DFT results

t-phase ZrO2 (P42/nmc) with 6.25% Y (cation-site basis) and 1.56% compensating O vacancies (O-site basis), stress-free, Zr30Y2O63 SQS supercell, one configuration / DFT-PBEsol / ε∞ (mean) 5.51
bare W(110) slab, full inhibitor layer of phenylphosphonic acid (bound by PhPO3H2 → PC6H6O3* + ½ H2), 1.48 nm² slab cell, inhibitor loading 2.0 molecules/nm² / r2SCAN+rVV10 / mean O-W bond length to the surface 2.12 Å / mean P-W bond length to the surface 3.07 Å / mean C-W bond length to the surface 2.43 Å / mean net Bader charge of the largest adsorbed fragment per molecule -2.00 e / inhibitor-induced change in the dipole moment of the cell, relative to the uninhibited surface, positive if its positive end points away from the surface 1.16 e Å
BBr + I⁻ channel of DEA to gaseous BBrI / B2GP-PLYP-D3(BJ)//ωB97X-D3(BJ) (remark: not checked against measurements) / thermodynamic threshold energy at 0 K -0.84 eV
low-density a-InGaZnO4 (ρ = 5.53 g/cm³), Zn atom (bonded to 4 O; 3.55 Å from the defect) at an O vacancy (charge +2; the missing O was bonded to 1 In and 2 Ga; nearest metals In at 2.3 Å, Ga at 2.5 Å, Zn at 2.9 Å, Ga at 3.1 Å and Ga at 3.5 Å) / HSE06 on r2SCAN geometries (remark: such values missed their lab check; a learned potential made the glass) / ⁶⁷Zn C_Q -12.4 MHz
clean Si(111)-2×2 with adatoms, band of the antisymmetric Si-H stretch of SiH2 bonded to Cl and Si (one mode per cell) at the reacting site after the step SiH2Cl2(g) → SiH2Cl* + Cl* (at an adatom and the nearest rest atom (bare Si and bare Si)), 1.5 nm² surface cell / DFT-PBEsol (remark: the product may have lower forms) / average length of the stretching bonds 1.498 Å
insertion reaction ZrF4 + SiCl2 → Zr(SiCl2F)F3 in the gas phase / ωB97X-D3(BJ) / entropy change of the reaction at 298 K and 1 bar -146.2 J/(mol K) / ZPE correction to ΔH_rxn 6.2 kJ/mol
the gas-phase reaction MgEt2 → MgHEt + C2H4 / ωB97M(2)//PBE0-D3(BJ) (remark: not checked against measurements) / reaction enthalpy at 298 K 96.0 kJ/mol
isolated slab with 6 metal-atom layers built from bulk P42/nmc HfO2 in the (001) orientation, Miller indices referred to a 3.6 × 3.6 × 5.2 Å cell, under +1.5% biaxial strain, clean surfaces / r2SCAN+rVV10 (remark: not checked against measurements; it may have no barrier to the lower form; only metastable; the k-mesh can miss a band edge) / Eea relative to the bulk conduction-band edge (mean of both sides) 3.09 eV